Computed values

At the r2SCAN meta-GGA level, Co2PtCu [P4mm, no. 99] (cell parameters taken from Co2NiCu) shows a density of states within about 0.2 eV of the Fermi level of 0.621 states/eV per atom, a mean Fermi velocity of 4.661 10⁵ m/s, a spin polarisation near the Fermi level of -47.55 %, a largest spin moment on one atom of 1.937 μB and an orbital moment of the most magnetic element of 0.065 μB.